First-principles data

| crystal | case | theory | remark | all-site mean magnitude of C_Q (eQV_zz/h) for ⁶⁷Zn [MHz] | site-averaged magnitude of the ⁶⁷Zn NMR quadrupolar coupling C_Q (50 sites with 4 O in the first coordination shell) [MHz] | site-averaged magnitude of the ⁶⁷Zn NMR quadrupolar coupling C_Q (9 sites with 5 O in the first coordination shell) [MHz] |
|---|---|---|---|---|---|---|
| indium zinc oxide (amorphous, 1 In per 5 Zn) | 60 Zn atoms, defect-free, melt-quenched sample 4 | r²SCAN with semicore states | such values missed their lab check; a learned potential made the glass | 20.8 | 21.3 | 14.3 |